Simulation summary

| Crystal | Symmetry | Method | Remark | Alloy formation enthalpy from the R$\bar{3}$m parent compounds NaLuSe$_{2}$ and NaLuS$_{2}$ [meV/atom] |
|---|---|---|---|---|
| monoclinic NaLuSeS | P2/m | WC | doubtful: it includes the strain energy of another functional's geometry | 11.36 |